Simulation summary

Formula  Symmetry  Case  Functional  Remark  Isotropic ²⁹Si hyperfine coupling a [MHz]  Axial ²⁹Si hyperfine coupling b (A∥ = a + 2b) [MHz]
4H-SiC  P63mc  Mg on Si's site next to Ti on Si's site, 4H polytype, charge 0, spin 1, on the quasi-cubic site of Si and the quasi-cubic site of Si, about C1 symmetry, nucleus: Si with 4 C at 1.85 to 1.88 Å, 1.85 Å from the atom with the most spin  HSE  the ground state is unsure; the isotropic part lacks core polarization  15.1  0.33